Q: What does r²SCAN give for Zr2Ti2SbAs (I4mm)?
A: The 4d orbital population per Zr atom (occupied states) is 3.2, the occupied Zr 4d band center relative to the Fermi level is -2.18 eV, the 3d orbital population per Ti atom (occupied states) is 3.0, the occupied Ti 3d band center relative to the Fermi level is -1.34 eV, the 5s orbital population per Sb atom (occupied states) is 1.4 and the occupied Sb 5s band center relative to the Fermi level is -10.57 eV.

Task: estimate the r²SCAN result for La2Ni4CuGa3 (P-4m2).
Answer: heat of formation -0.46 eV per atom

Q: What does r²SCAN give for ZrCo2GaAl4 (I4/mmm)?
A: The calculated E_gap is 0.00 eV.

Q: What does r2SCAN+rVV10 shifted to the HSE06 gap give for KHgPdCl6 (C2)?
A: The refractive index in the long-wavelength limit is 1.96, the ε_inf is 3.83, the real part of the complex refractive index at 589 nm is 2.21, the Δn (long-wavelength limit) is 0.096, the optical anisotropy Δn (589 nm) is 0.184 and the direct absorption edge (α = 1 μm⁻¹) is 2.12 eV.

Task: estimate the r2SCAN+U result for CoSbF5 (C2/c).
Answer: heat of formation -2.37 eV per atom

Task: estimate the r2SCAN+rVV10 result for Y3Bi2As (I4/mmm).
Answer: EFG Vzz (Bi) 3.67 ×10²¹ V/m², Bi-site field-gradient asymmetry parameter 0.00, absolute value of eQV_zz/h at the bismuth nucleus 37.5 MHz, highest-frequency Bi NQR line 6.24 MHz, EFG Vzz (As) -4.88 ×10²¹ V/m² and As-site field-gradient asymmetry parameter 0.00

Q: What does r²SCAN give for Hf3Co4As4 (Pm)?
A: The calculated band gap with SOC is 0.00 eV.

Task: estimate the r²SCAN result for Sc4Pd2Pt (R-3m).
Answer: Sc 3d projected DOS at the Fermi level (states/eV per Sc atom) 0.66, Pd 4d projected DOS at the Fermi level (states/eV per Pd atom) 0.17 and Pt 5d projected DOS at the Fermi level (states/eV per Pt atom) 0.21